Simulation summary

crystal; space group; system; experiment; method; remark; calculated electronic band gap [eV]
FeNiSb; P-62m; -; -; r2SCAN; not the ground state; 0.0
CuGaSe2; P-4m2; -; CuGaSe2 (I-42d): band gap 1.68 eV (bulk); HSE06; -; 1.0
orthorhombic SrPdAu4; Amm2, orthorhombic; -; -; HSE06; -; 0.0
rhombohedral FrRuF6; R-3, rhombohedral; -; -; HSE12; -; 4.6
monoclinic ordered Fr2Se0.5S2.5; Cm, monoclinic; -; -; r2SCAN+D4; -; 1.5
stranskiite (CuZn2As2O8); -; -; -; PBEsol+DMFT; -; 3.6
Ti3NiPd2Ge3; Amm2; +4.5% uniaxial strain along [100], other dimensions held; -; HSE06; -; 0.0
monoclinic In2PbGeTe2; Cm, monoclinic; -; -; vdW-DF3-opt2; -; 0.0
cubic Ca3InO; Pm-3m, cubic; -; -; HSE06; -; 0.0
tetragonal Al2BP3; I-4m2, tetragonal; -; -; PBEsol+D3(BJ); -; 0.7
tetragonal ordered Rb2Se0.5Te0.5; P4/mmm, tetragonal; using the K4SeTe cell parameters; -; HSE06; -; 2.9
Be5Pt; F-43m; -3.6% biaxial strain in the (001) plane; -; r2SCAN; doubtful: the gap is so narrow that the bands may be crossed or inverted; 0.0
orthorhombic W3S8O; Cmmm, orthorhombic; at 6 gigapascals; -; GFN1-xTB (tight binding); -; 0.0
tetragonal Au2Cu3; I4/mmm, tetragonal; at 12 gigapascals; -; optB88-vdW; -; 0.0
orthorhombic Y2ScInN4; Pmm2, orthorhombic; -; -; PBE0-1/3; -; 3.2
triclinic CdPb5S2Se4; P1, triclinic; -; -; optB88-vdW; -; 0.6
tetragonal ordered InP0.2Sb0.8; I-4, tetragonal; -; -; HSE06; -; 0.4
tetragonal Ti3MoC2N2; P4mm, tetragonal; -; -; MS1; -; 0.0
orthorhombic ordered SnSe0.5Te0.5; Pmmn, orthorhombic; -; -; HSE06; -; 0.0
tetragonal Ti4NiAl; I422, tetragonal; -; -; LDA; -; 0.0
zinc-blende MgSe; F-43m; +1.6% biaxial strain in the (001) plane; unstrained MgSe (zinc blende, F-43m): band gap 4.05 eV (300 K); vdW-DF-C09; -; 2.6
rhombohedral AuIrS2; R-3m, rhombohedral; -; -; TPSSh; -; 1.8
tetragonal Cd4ZnSeTe4; I-4m2, tetragonal; biaxial ε∥ = -2.25%, (001) plane; -; HSE06; -; 1.4
β-cristobalite SiO2; I-42d, tetragonal; -; SiO2 (phase not stated): band gap 8.8 eV; HSE06; -; 7.7